First-principles data

| Formula | Space group | System | Theory | D(E) averaged from about 0.2 eV below to about 0.2 eV above EF [states/eV per atom] |
|---|---|---|---|---|
| tetragonal Sn4In2PdSr2 | I4/mmm, tetragonal | - | HSE06 | 0.468 |
| (001) monoclinic Ca2Sr5 surface | C2/c, monoclinic | 15.9-Å-thick slab | r2SCAN | 1.377 |
| Pt4Pd4Bi | I4/mmm | (100) surface, 12.7 Å film | HISS | 0.557 |
| (100) orthorhombic Pd3Ta surface | Pmmn, orthorhombic | 11.3-Å-thick slab | rev-vdW-DF2 | 0.537 |